Simulation summary

Co3RhSi8 (Pm-3m) was studied in r²SCAN, where its modulus of elasticity in shear equals 59 GPa and its Young's modulus equals 161 GPa.

CsGaP2 (P212121) was studied in Boltzmann equation in r2SCAN, where its r2SCAN BTE coherent share of κ_lat at 300 K equals 4.18 %, its lattice thermal conductivity anisotropy ratio κ_max/κ_min at 300 K (BTE, r2SCAN) equals 2.96, its smallest principal value of the lattice thermal conductivity tensor at 300 K from the Boltzmann transport equation with r²SCAN equals 0.63 W m⁻¹ K⁻¹, its r2SCAN Boltzmann-equation mean phonon linewidth relative to frequency at 300 K equals 1.50 % and its average lattice thermal conductivity at 300 K from the Boltzmann transport equation with r2SCAN equals 1.43 W m⁻¹ K⁻¹.

Within r²SCAN, Sr4Be2Al6O3(BO3)8 (R32) (remark: without LO-TO splitting) is found to have a highest Γ-point phonon frequency of 1396 cm^-1.

orthorhombic ZnGeN2 (Pna21) was studied in HSE06, where its HSE06 Fermi surface complexity factor for electrons equals 1, its HSE06 electron effective mass along the lightest direction equals 0.21 m0, its HSE06 electron effective mass along the heaviest direction equals 0.24 m0, its HSE06 minimum direct CB1–CB2 splitting near the CBM equals 2.48 eV, its assured Fermi surface complexity factor for electrons from HSE06 equals 1 and its assured electron DOS mass mde calculated with the HSE06 hybrid functional equals 0.22 m0.